Computed values

Calculations on Ca2N2H (C2/c) (same cell size and shape as Ba2N2H) with PET-OMat-S (machine-learned potential) yield a lowest optical phonon at the zone centre (negative if imaginary) of -80.99 cm⁻¹.